First-principles data

crystal, system, method, remark, result
Mo(CH2CHCHCH2)3(a) → Mo(CH2CHCHCH2)2(a) + CH2CHCHCH2(a) on oxygen-precovered molybdenum (110) at 11.4 O nm⁻², 1.75 nm² cell, harmonic transition-state theory on rev-vdW-DF2, "this method missed its lab check on clean surfaces' barriers; the layer has a lower arrangement that the search missed; the barrier may be far too high, as the path may not begin at the reactant's lowest pose; the layer rearranges into a higher form than its reference, and a lower one may exist; any barrier to entering the layer is left out; only an estimate, as no saddle converged; may be too fast, as any rise to the separated fragments isn't counted", "log10 of the reactive sticking coefficient at 300 °C, neglecting site blocking by the layer -4.7"
dissociation of adsorbed CH3OH into adsorbed CH3O and H on Cl-precovered Rh(211) (5.6 Cl atoms per nm²), 1.07 nm² cell, harmonic transition-state theory on RPBE//rev-vdW-DF2, any barrier to entering the layer is left out, "log10 of the reactive sticking coefficient at 300 °C, neglecting site blocking by the layer -12.5"
Ni(CH2CHCH2)2* → Ni(CH2CHCH2)(CH2CHCH)* + H* on Al/Ni-terminated NiAl(110) with 2.1 preadsorbed CH3CH(CH2)CH3 per nm², 0.94 nm² cell, harmonic transition-state theory on RPBE//rev-vdW-DF2, "may be too fast, as any rise to the separated fragments isn't counted", "log10 of the reactive sticking coefficient at 300 °C, neglecting site blocking by the layer -19.2"
dissociation of adsorbed CH3CH2OH into adsorbed CH3CH2O and H on CO-precovered Ru(0001) (9.8 CO per nm²), 1.02 nm² cell, harmonic transition-state theory on r2SCAN+rVV10//rev-vdW-DF2, "the same calculation in rev-vdW-DF2 missed its lab check on clean surfaces' barriers; the barrier may be too high, as the path starts above the reactants' lowest state; any barrier to entering the layer is left out", "log10 of the reactive sticking coefficient at 300 °C, neglecting site blocking by the layer -2.3"
the reaction Ir(CH2CHCH2)(CO)3* → Ir(CH2CCH2)(CO)3* + H* on Ir(211) precovered with 2.2 CH2CHCH2 per nm², 1.82 nm² cell, harmonic transition-state theory on rev-vdW-DF2, "this method missed its lab check on clean surfaces' barriers; may be too fast, as any rise to the separated fragments isn't counted", "log10 of the reactive sticking coefficient at 300 °C, neglecting site blocking by the layer 0.0"
surface step SiCl4* → SiCl3* + Cl* on the Ni termination of δ-Ni2Si(100) (cell axes b < a < c) covered beforehand with 2.9 PF3 per nm², 1.05 nm² cell, harmonic transition-state theory on optB88-vdW//rev-vdW-DF2, "the same calculation in rev-vdW-DF2 missed its lab check on clean surfaces' barriers; the layer rearranges into a higher form than its reference, and a lower one may exist; any barrier to entering the layer is left out; the saddle is mainly another motion than the bond's breaking", "log10 of the reactive sticking coefficient at 300 °C, neglecting site blocking by the layer -1.4"
reaction Si2Cl6* → SiCl2SiCl3* + Cl* on Si-terminated CoSi2(111) precovered with 2.7 (EtCp) per nm², 1.49 nm² cell, harmonic transition-state theory on RPBE//rev-vdW-DF2, "the barrier may be too high, as the path starts above the reactants' lowest state; the layer rearranges into a higher form than its reference, and a lower one may exist; the barrier may be too low, as DFT didn't follow the whole path; may be too fast, as any rise to the separated fragments isn't counted", "log10 of the reactive sticking coefficient at 300 °C, neglecting site blocking by the layer -30.9"
dissociation of adsorbed CO into C* and O* on Si-terminated TaSi2(10-12) precovered with 15.7 Si atoms nm⁻², 1.53 nm² cell, harmonic transition-state theory on RPBE//rev-vdW-DF2, the layer has a lower arrangement that the search missed; the saddle has no imaginary mode on a rigid slab; the surface itself rearranges; the layer is metastable, log10 of the reactive sticking coefficient at 300 °C -8.2